Computed values

Calculations on orthorhombic ZrTiSi₂ (Pmm2) with PET-OMAD-S (machine-learned potential) (remark: doubtful) yield a bulk elastic modulus of 124 GPa.
Calculations on rock-salt lead telluride (Fm-3m) with GGA-PBEsol yield a bulk elastic modulus of 45 GPa. Experiment gives PbTe (Fm-3m) a bulk modulus of 41.1 GPa (NaCl type, single crystal, 298 K, ultrasonic).
With GGA-PBEsol, we obtain for cubic rubidium aluminate (Fd-3m) a bulk elastic modulus of 96 GPa.
With PET-OMAD-S (machine-learned potential), we obtain for TaNbC2 (P-6) a bulk elastic modulus of 266 GPa.